Calculated properties

TiPtPb (space group #216) by HSE06 hybrid DFT => theoretical band gap 1.10 eV
NiAs-type CrTe, double counting: fixed, kelvin: 600 by r2SCAN+DMFT at 600 K with a fixed double counting => magnetic-ion character at the poorer band edge in DMFT, set to 0 if gapless or if a wide band determines the gap 0.00 %
ordered CoIn₀.₅Al₀.₅O₃ (space group #146) by r2SCAN+U => volume 9.5 Å3/atom
Y₂O₂(CN₂) (space group #69) by HSE06 hybrid DFT => theoretical minimum direct energy gap 4.16 eV
CoTa2O7 (space group I-4m2) by r2SCAN meta-GGA => ρ 7.01 g/cm^3, energy relative to competing phases 140 meV per atom, crystal binding energy relative to isolated atoms 6.41 eV/atom, density of states at the Fermi level 0.10 per eV per atom
ZnCr₂Te₄ (space group #227) by r2SCAN meta-GGA => B0 57 GPa
ordered Ba₀.₅Ca₀.₅SnSb₂ (space group #6) by r2SCAN meta-GGA => volume 33.9 Å3/atom
W₄B (space group #12) by r2SCAN meta-GGA => total magnetic moment per atom 0.00 Bohr magnetons per atom
W2Si2O7 (space group C2/m) by r2SCAN+U => B0 183 GPa
CuNiMoO₅ (space group #15) by r2SCAN meta-GGA => max. AM spin splitting 0.24 eV, avg. altermagnetic splitting ΔE_avg 0.059 eV, energy of the lowest non-altermagnetic order relative to the lowest altermagnetic order 5.4 meV per magnetic atom
LaTi₄Pd₂ (space group #166) by r2SCAN meta-GGA (remark: the magnetic order is undecided) => site magnetic moment (max.) 0.61 μ_B, saturation magnetisation μ_0M_s 0.00 T, magnitude of the spin polarisation of the Fermi-level density of states 0.00 %, energy advantage of parallel spin alignment over the best alternative arrangement -4 meV per magnetic atom
SrMoFe (space group #63) by r2SCAN meta-GGA => volume 28.4 Å3/atom
CaIr₂O₅ (space group #36) by r2SCAN meta-GGA => ρ 9.16 g/cm^3, energy relative to competing phases 43 meV per atom, crystal binding energy relative to isolated atoms 5.32 eV/atom, density of states at the Fermi level 0.33 per eV per atom
NbO-type WN by r2SCAN meta-GGA => ρ 14.29 g/cm^3, crystal binding energy relative to isolated atoms 6.86 eV/atom, density of states at the Fermi level 0.257 per eV per atom [experiment: WN (phase not stated): density = 15940 kg/m³]
La₂VTe₅ (space group #2) by r2SCAN+rVV10 => site magnetic moment (max.) 2.44 μ_B, saturation magnetisation μ_0M_s 0.00 T, magnitude of the spin polarisation of the Fermi-level density of states 36 %, energy advantage of parallel spin alignment over the best alternative arrangement -23 meV per magnetic atom
CrB (space group Pnma) by r2SCAN meta-GGA => shear elastic modulus 190 GPa, Young modulus 435 GPa
Zr2CO6 (space group P-1) by r2SCAN+rVV10 => formation enthalpy -2.95 eV/atom
GeSi2Te5 (space group P21/c) by r2SCAN+rVV10 => volume 34.4 Å3/atom
SrFe₈In₄V₂O₂₄ (space group #164) by r2SCAN+U => formation enthalpy -1.96 eV/atom
Ti5Ga3O (space group P63/mcm) by r2SCAN meta-GGA => formation enthalpy -1.07 eV/atom
AlB2-type ThNi₂ by r2SCAN meta-GGA => formation enthalpy -0.37 eV/atom
RuNb₂O₅ (space group #2) by r2SCAN meta-GGA (remark: the magnetic order is undecided) => total magnetic moment per atom 0.00 Bohr magnetons per atom
LiBe₃BO₅ (space group #31) by HSE06 hybrid DFT => theoretical band gap 9.58 eV
Sr3Ti2TcO9 (space group P-3m1) by r2SCAN+U => B0 189 GPa
CaPbCu₂F₈ (space group #124) by r2SCAN+U => ρ 5.37 g/cm^3, energy relative to competing phases 9 meV per atom
P12O25 (space group P21/m) by r2SCAN+rVV10 => B0 48 GPa
BiV₃O₆ (space group #9) by r2SCAN+U+rVV10 => total magnetic moment per atom 0.00 Bohr magnetons per atom
CuFeGaRhO5 (space group P3m1) by r2SCAN+U+rVV10 (remark: the magnetic order is undecided) => site magnetic moment (max.) 3.71 μ_B, saturation magnetisation μ_0M_s 0.20 T, energy advantage of parallel spin alignment over the best alternative arrangement -313.6 meV per magnetic atom
SrMn₇O₈ (space group #156), (213̄0) face by r2SCAN+U => surface energy γ 0.87 J/m^2
RuNb₂O₆ (space group #18) by r2SCAN meta-GGA => volume 11.1 Å3/atom
SiI₃ (space group #148) by r2SCAN meta-GGA => formation enthalpy -0.42 eV/atom
RbKAg₄Te₃ (space group #12) by r2SCAN+rVV10 => theoretical band gap 0.41 eV